Simulation summary

Crystal  Symmetry  Case  Theory  Remark  Result
W₂C  P-31m, No. 162  point defect Y_W, chemical-potential range limited by precipitation of the pure elements or by vacancies forming spontaneously, without other compounds as competing phases  optB86b-vdW on r2SCAN geometries  not checked against measurements  defect formation energy of dissolved Y, W-rich chemical potentials, bulk Y reference 0.07 eV; defect formation energy of dissolved Y, C-rich chemical potentials, bulk Y reference -0.01 eV
amorphous GeO2  -  one H2O molecule, at one cell's lowest site, centred 2.35 Å from the nearest atom of the undisturbed glass, closest contact H to O 1.74 Å  r2SCAN on r2SCAN+rVV10 geometries  not checked against measurements; a learned potential made the glass  E(host + dissolved gas) − E(host) − E(free gas) -0.74 eV
Ga diffusion along the (10-11)[1-210] symmetric tilt grain boundary in hcp Ru  -  -  PBEsol  the same calculation in r2SCAN missed its lab check  energy of substitutional Ga relative to the lowest-energy Ga configuration there 0.00 eV; E(Ga_Ru + V_Ru pair) − E(most stable Ga state there) 2.01 eV
transition state of the gas-phase abstraction Rh(Me-amd)(CO)2 + Cl → Rh(CH3NC(CH3)NCH2)(CO)2 + HCl  -  doublet path; Me-amd: N,N'-dimethylacetamidinate  ωB97X-D3(BJ)  -  interatomic distance R(C-H) of the cleaving bond 1.21 Å; Mayer bond order of the breaking C–H bond 0.69; d(Cl–H) of the forming bond 1.84 Å; MBO of the forming Cl–H bond 0.30
monoclinic Ga₂O₃  -  (Li_Ga + N_O) complex, charge +1, spin 1, on the Ga site with 4 O at a mean 1.84 Å and the O site with 3 Ga at a mean 1.91 Å, about C1 symmetry, nucleus: Ga with 4 O at 1.80 to 1.99 Å, 2.74 Å from the atom with the most spin  DD-PBE0 on HSE06 geometries  -  ⁶⁹Ga nuclear quadrupole coupling eQV_zz/h 60.2 MHz; site spin magnetisation (Voronoi-cell integration) 0.025 electrons
initially bare Si(111), with adatoms and rest atoms (2×2), after adsorbing 1.3 I per nm²  -  1.53 nm² cell  rev-vdW-DF2//r2SCAN+rVV10  a rebuilt layer, which a real surface needn't reach; r2SCAN+rVV10 missed its lab check on level shifts  vacuum level shift relative to the unmodified surface, referenced to the electrostatic potential deep in the slab 0.10 eV
HfS2 (P-3m1) with V on 11.1% of the Hf sites (1.7×10²¹ cm⁻³)  -  bulk layered crystal, periodic array of neutral dopants, at the undoped r2SCAN+rVV10 lattice, no spin-orbit coupling  LAK on r2SCAN+rVV10 geometries  not checked against measurements  doping-induced conduction band edge shift (aligned at the host cores) 0.010 eV; conduction-band-edge spectral weight after doping 55 %; V character of the CBM 35 %; CBM spin splitting (minority − majority) -0.403 eV
H-free a-SiO_xC_y with 9 at.% C (cell composition Si₄₂C₁₀O₆₄)  -  reaction Si-C + HCl → Si-Cl + H-C of one molecule with one Si-C bond, for cleavage of one typical Si–C bond of length 1.89 Å, Si center bound to 2 O and 2 C, departing C bound to 4 Si, angles at C of 82°, 112° and 120° to the bond  rev-vdW-DF2 on r2SCAN+rVV10 geometries  barely checked against measurements; the glass is a bond-switching model; probably about 0.2 eV too low, to judge by coupled cluster on molecules  TS energy (relative to the isolated molecule and bare glass) 2.81 eV; activation energy relative to the molecule's lowest-energy state next to the bond 3.21 eV
the gas-phase abstraction SiH3N(CH3)2 + O → SiH3N(CH2)(CH3) + OH  -  -  r2SCAN-D4//ωB97X-D3(BJ)  -  H(products) − H(reactants) at 298 K -70.1 kJ/mol
sinoite (Si₂N₂O)  -  (P_Si + P_Si) complex, charge +1, spin 1/2, about C1 symmetry, nucleus: P with 3 N at 1.66 to 1.67 Å, part of the defect and with the most spin  DD-PBE0 on HSE06 geometries  this charge is never the stable one; the isotropic part lacks core polarization  isotropic ³¹P hyperfine coupling constant 3536 MHz; ³¹P anisotropic hyperfine coupling constant b (A∥ = a + 2b) 184 MHz
wurtzite GaN  P63mc  B on Ga's site next to Li on Ga's site, charge -1, C1 symmetry, atom: the defect's Li, with 3 N as neighbours  r2SCAN  -  ωE (stiffest axis, all other atoms clamped) 521 1/cm; second-highest vibrational wavenumber from the single-atom partial Hessian (all other atoms frozen) 510 1/cm; lowest principal Einstein frequency of the atom with the rest of the lattice held fixed 328 1/cm
amorphous In-Zn oxide (In:Zn = 1:1)  -  O atom (bonded to 1 In and 3 Zn; 3.88 Å from the defect) at interstitial H (charge -1; as a hydroxyl; nearest metals Zn at 2.6 Å, Zn at 2.6 Å, In at 2.7 Å, In at 2.7 Å and Zn at 3.0 Å)  HSE06 on r2SCAN geometries  such values missed their lab check; a learned potential made the glass; it may ionize in a larger cell; metals trap two of the electrons, and in HSE06 such forms are almost never as stable as charge +1; includes a lasting rearrangement of the glass  C_Q (e²qQ/h) of ¹⁷O -1.77 MHz
a shorted capacitor of tetragonal (P4mm) BaTiO3 (001) on SrO-ended SrRuO3(001) and under TiN(001)  -  17 cation planes thick, ending in TiO2, cubic perovskite SrRuO3 and rock-salt TiN strained to fit the film, abrupt single-domain model, polarized away from the top interface, reached by spontaneous reversal from the opposite polarity, at the interface that the polarization points away from  r2SCAN+rVV10  not checked against measurements; the top electrode is strained by up to 6.1%  interfacial density of contacts between film Ti and electrode Ti atoms 25.4 per nm²; length of the closest film–electrode Ti···Ti contact 2.91 Å; average titanium–titanium contact distance between the film and the electrode 2.95 Å
gas-phase ZrCl₄···In(CH₃)₃ adduct formed prior to ligand exchange to Zr(CH₃)Cl₃ and In(CH₃)₂Cl  -  spin singlet  PW6B95-D3(BJ)//ωB97X-D3(BJ)  not checked against measurements  H − H(separated reactants) at 298 K -38.2 kJ/mol
a Si vacancy near the interface of SiO2 on relaxed Si0.5Ge0.5(001)  -  0.8 Å into the Si0.5Ge0.5 from interface 2, at a site bonded to 1 Ge + 2 O + 1 Si  HSE06  one site in one model; the defect moves or rebonds away from this site  total spin magnetization in charge state -1 1 μ_B; smallest O-Si spacing across the vacancy for defect charge -1 1.63 Å; maximum Hirshfeld spin moment on a single atom (Si), charge state -1 0.28 μ_B
acidic Si–N hydrolysis (cluster: SiF₃-N(CH₃)SiH₃, model for: SiCN, etchant: aq. H₃O⁺)  -  extra explicit waters: 3, etchant: 1 M, mechanism: associative  ωB97M-V/C-PCM//B3LYP-D4  this method missed its lab check; in ωB97M-V/SMD it lies below a neighboring minimum, so is no barrier from that side  free energy of the H-transfer transition state TS3 relative to the isolated reactants at 25 °C 15.2 kJ/mol
Ta  Im-3m, No. 229  random substitution of tantalum by germanium, N_defects/N_sites = 3.0/100  PBEsol  -  shortest Ge–Ge distance 3.17 Å; closest Ge···Ta contact 2.73 Å; shortest Ta–Ta distance 2.76 Å
oxygen vacancy with incorporated hydrogen near the interface between amorphous HfO₂ and the amorphous Al₂O₃ beneath it  -  at a depth of 1.9 Å in amorphous HfO₂ from interface 1  HSE06  one site in one model; the passivant doesn't stay bonded at the defect; a nearby site is lower; a lower state of another sort isn't counted; includes a wider rearrangement of the stack; this method missed its lab check  (+3/+1) charge transition level above the VBM of amorphous HfO₂ 2.86 eV
a-InGaZnO (In:Ga:Zn = 5:1:6)  -  O atom (of a hydroxyl; neighbours In at 2.18 Å (which has 5 O), In at 2.26 Å (6 O), In at 2.26 Å (6 O); H at 1.032 Å; 1.03 Å from the defect) at interstitial H (charge +1; as a hydroxyl; nearest metals In at 2.4 Å, Zn at 2.5 Å, In at 2.6 Å, In at 2.7 Å and In at 3.0 Å)  r2SCAN  such values missed their lab check; a learned potential made the glass  C_Q (e²qQ/h) of ¹⁷O 4.40 MHz; electric field gradient asymmetry parameter 0.46
h-BN  -  (B_N + Si_B) complex, expt. lattice, Q = +1  r2SCAN  such values missed their lab check, which had only other elements  ΔEB(B 1s) w.r.t. perfect bulk (initial-state approx., 1 atom, 1.1 Å from defect center) -1.63 eV; initial-state chemical shift of the B 1s binding energy with respect to the defect-free host, averaged over 2 atoms located 2.3 Å from the center of the defect -0.49 eV; initial-state chemical shift of the B 1s binding energy with respect to the defect-free host, averaged over 2 atoms located 2.6 Å from the center of the defect 0.94 eV; boron 1s initial-state chemical shift in binding energy, referenced to the perfect lattice and averaged over the 2 atoms in the lower-valued of 2 distinct sets lying 3.0 Å from the centre of the defect 0.88 eV; initial-state B 1s core-level binding energy shift relative to the pristine crystal for an atom 3.0 Å from the defect center (higher value of 2 inequivalent site types at that distance) 1.72 eV; initial-state chemical shift of the B 1s binding energy with respect to the defect-free host, averaged over 2 atoms located 3.4 Å from the center of the defect 1.65 eV
wurtzite AlN  P6₃mc, No. 186  (Ca_Al + Hᵢ) complex, charge 0, Cs symmetry, local vibrational mode: the 2nd highest of 3, a bend or wag of H across its bond to N  r2SCAN  -  harm. freq. 1050 1/cm
amorphous In-Ga-Zn oxide (In:Ga:Zn = 10:1:1)  -  In atom (bonded to 5 O; 3.62 Å from the defect) at an O vacancy (charge 0; the missing O was bonded to 3 In and 1 Ga; nearest metals Ga at 1.5 Å, In at 2.2 Å, In at 2.2 Å, In at 2.8 Å and In at 3.6 Å)  r2SCAN  such values missed their lab check, which had only other elements; a learned potential made the glass; the structure isn't a minimum in HSE06; includes a lasting rearrangement of the glass  quadrupole coupling constant C_Q of ¹¹⁵In 160 MHz; electric field gradient asymmetry parameter 0.69
diffusion of the pair of substitutional Ta and a vacancy on Al sites along the Σ3 (111)[1-10] symmetric tilt grain boundary in CsCl-type IrAl  -  -  PBEsol  not checked against measurements  ΔE_seg (reference: same defect in bulk IrAl, negative = segregation favored) -0.34 eV
reconstructed F-terminated a-HfO₂ surface  -  recoil ejection of HfF4 from the surface, single trajectory, E_recoil = 11.81 eV, HfF₄ with its bridging ligands kicked collectively along the outward normal, 2 Hf–O + 3 F–Hf bonds to the surface, Hf depth 1.90 Å below the top atom, cell area 1.19 nm², 0 K  r2SCAN molecular dynamics  may be off, as the trajectory didn't conserve energy well; a learned potential made the glass  maximum retarding force on the recoiling HfF₄ fragment 6.74 eV/Å; HfF₄ height relative to its initial position at maximum force 0.57 Å; angle of departure from the surface normal as the recoiling HfF₄ comes clear 49 degrees; in-plane translational energy of HfF₄ on leaving the surface 0.59 eV; rotation-vibration kinetic energy of the HfF₄ fragment as it breaks free of the surface 1.07 eV; instantaneous kinetic energy of the substrate atoms as the HfF₄ breaks clear 1.52 eV
NbC  Fm-3m, No. 225  point defect Clᵢ, competing low-energy geometry, Cl_C plus the kicked-out C in an off-lattice position, Cl coordination: 6 Nb + 7 C, d(Cl–nearest ideal C site) = 0.12 Å  r2SCAN  not checked against measurements; the small cell strains the interstitial, raising its energy  ΔE without ZPE vs. the lowest-energy r2SCAN site (Cl next to 6 Nb and 6 C, host C off-lattice) 0.09 eV
bare Ti(0001)  -  ordered monolayer of the phosphonic acid C4H11O3P (R-PO(OH)2 → RPO3H* + ½ H2, R = butyl), 4.49 molecules per nm², 1 per cell  rev-vdW-DF2  not checked against measurements; r2SCAN+rVV10's magnetism here may be an artefact; without spin, though the layer may be magnetic  monolayer formation energy per molecule from the uncoated substrate and the vapor (negative values favorable) -4.12 eV; reaction energy per unit area relative to the uncoated surface and gas-phase molecules (negative = favorable) -18.5 eV/nm²
ML TaOBr₂ (structure type: NbOI₂)  -  with the ferroelectric distortion removed, ferroelectric-phase lattice kept  LDA  not checked against measurements; it has no polar well  relative energy (polar phase set to zero) 0.0 meV per 8-atom cell
dried a-SiO₂ slab with a free OH coverage of 1.4 nm⁻² and strained Si exposed at the surface  -  C atom (bonded to 3 H and C; one of 3 alike) of intact adsorbed (3-aminopropyl)triethoxysilane, surface coverage 0.69 nm⁻²  r2SCAN on r2SCAN+rVV10 geometries  one small patch, and a learned potential made the glass; the surface is metastable, as it has a lower form  ground-state Bader charge of C 0.06 e; QTAIM charge of C in the presence of the core hole, including the hole's charge -1.11 e; number of electrons gained by the adsorbate on core-hole formation from Bader analysis, which overestimates the charge transfer 0.05; range of initial-state C 1s core-level shifts among like atoms (max − min) 0.50 eV
wet-etch step in which aqueous H₂F₃⁻ breaks the Si-O bond of the SiO₂ cluster model Si(OH)F₂-OSi(OH)₃  -  extra explicit waters: 3, etchant: 1 M, mechanism: associative  PBE0-D3(BJ)/SMD//B3LYP-D4  this method missed its lab check  ΔG‡ at 25 °C (maximum rise in G from the reactants or any prior minimum) 31.7 kJ/mol; log10 of the pseudo-first-order Eyring rate constant per bond in s⁻¹ at 25 °C and 1 mol/L etchant 7.2
3R-MoS₂  -  point defect Ag_Mo  HSE06  -  d_min(Ag–S), q = 0 2.49 Å; off-center distance of the Ag dopant, charge state 0 0.21 Å; d_min(Ag–S), q = -1 2.46 Å; off-center distance of the Ag dopant, charge state -1 0.27 Å; d_min(Ag–S), q = -2 2.54 Å; off-center distance of the Ag dopant, charge state -2 0.32 Å
gaseous GeMe3Cl  -  name: chlorotrimethylgermane  binary-encounter-Bethe (BEB) theory on G0W0 levels//ωB97X-D3(BJ)  this method missed its lab check  peak total electron-impact ionisation cross-section 16.7 Å²
Si₀.₅Ge₀.₅(100) slab with one Si-bound OH and one Ge-bound H per dimer, alternating between the two sides of the row  -  C atom (in C2H4; bonded to 2 H and C, and to Ge of the surface) of reacted C2H4 (inserted into a surface Ge-Si bond), surface coverage 0.82 nm⁻²  HSE06 ΔSCF on r2SCAN+rVV10 geometries  one random arrangement of the alloy; other products may be lower  C 1s BE (vs. E_vac of the adsorbate-free surface, one-point calibration to experiment) 288.58 eV